Simulation summary

r²SCAN run on rhombohedral Na₄Pu₃HfS₈ (R3̄m) finished: site-projected magnetic moment of Pu = 4.88 μB, site-projected magnetic moment of Hf = 0.11 μB
r2SCAN+rVV10 run on monoclinic FeC₄O₄Br₂ (C2), recoil-free γ-ray resonance absorption by iron-57 finished: average isomer shift relative to α-Fe = -0.08 mm/s
r²SCAN run on orthorhombic Mg₂AgIn (Pmm2) finished: reflectivity at 450 nm = 76 %, reflectivity at 550 nm = 77 %, reflectivity at 633 nm = 78 %, reflectivity at 650 nm = 79 %
r²SCAN run on orthorhombic Sr₃AgSi₂ (Pnma) finished: mean Bader atomic volume of strontium = 22.6 Å3, mean Bader atomic volume of silver = 27.6 Å3, mean Bader atomic volume of silicon = 42.5 Å3
r2SCAN+U run on monoclinic FrEuW₂O₈ (C2/c) finished: electron DOS effective mass = 7.8 mₑ, effective density of states at the conduction band edge at room temperature = 5.5e+20 per cm³, spacing of the two lowest conduction bands in the spin channel of the CBM = 0.01 eV, energy offset to the CBM of the other spin channel = 3.68 eV, hole effective mass mp* = 2.4 mₑ, valence band DOS mass = 1.5 mₑ
r2SCAN+rVV10 shifted to the HSE06 gap run on triclinic C₅H₁₅NO₇P₂ (P1̄) finished: 589 nm refractive index for polarization 43° off the c-axis = 1.57, refractive index at 589 nm for light polarized at 53° to a = 1.58, refractive index at 589 nm in a direction 41° from the b axis = 1.61
r²SCAN run on triclinic Cd₃O₂(SO₄) (P1̄) finished: minimum S–O interatomic distance = 1.48 Å, minimum Cd–O interatomic distance = 2.13 Å
r2SCAN+rVV10 run on monoclinic K₅V₂S₆ (C2/c) finished: average net Bader charge per K atom = 0.82 e, average net Bader charge per V atom = 1.46 e, average net Bader charge per S atom = -1.17 e
r²SCAN run on tetragonal ZrNi₁₅Sn₄ (P4/mmm) finished: minimum Ni–Sn interatomic distance = 2.60 Å, minimum Zr–Ni interatomic distance = 2.62 Å
r²SCAN run on monoclinic Cu₂Au₅Zn₂ (C2/m) finished: magnitude of e²qQ/h at the Zn site = 8.38 MHz, highest ν_NQR(Zn) = 2.51 MHz
r²SCAN run on monoclinic Ba₃Mg₇Pt₄ (C2/m) finished: average net Bader charge per Ba atom = 1.12 e, average net Bader charge per Mg atom = 1.25 e, average net Bader charge per Pt atom = -3.02 e
r2SCAN+U run on Ti2OF5 (P3221) finished: in-plane (ab) electron effective mass = 2.4 mₑ, electron effective mass along the c axis = 3.3 mₑ